Calculated properties

DFT (r2SCAN) gives F₄Sn (I4₁/amd, #141) a splitting of the top two valence bands of 0.00 eV. r²SCAN+rVV10 gives C₄H₆Cl₄N₂Te (P1̄, #2) a splitting of the top two valence bands of 0.01 eV. DFT (r2SCAN) gives Cs₂F₈Hg₃ (C2/m, #12) a splitting of the top two valence bands of 0.20 eV. r²SCAN+rVV10 predicts that As₂HeO₃ (Fd3̄m, #227) has a splitting of the top two valence bands of 0.00 eV. r²SCAN+rVV10 gives AgRbSe (P6₃/mmc, #194) a splitting of the top two valence bands of 0.00 eV. r²SCAN+rVV10 predicts that Ba₃LaS₆Y (R3̄c, #167) has a splitting of the top two valence bands of 0.00 eV. r²SCAN+rVV10 gives β-InSe a splitting of the top two valence bands of 0.99 eV. r²SCAN+rVV10 gives CH₂N₄O (P4₁2₁2, #92) a splitting of the top two valence bands of 0.00 eV. r²SCAN+rVV10 predicts that Se₅Sr₆ (C2/m, #12) has a splitting of the top two valence bands of 2.69 eV. r²SCAN+rVV10 gives RbOH·3H₂O (P2₁/c, #14) a splitting of the top two valence bands of 0.00 eV. DFT (r2SCAN) predicts that Ac₂ClF₅ (Immm, #71) has a splitting of the top two valence bands of 0.23 eV. r²SCAN+rVV10 gives Tl4Mg3Cl10 (I4/mmm) a splitting of the top two valence bands of 0.00 eV.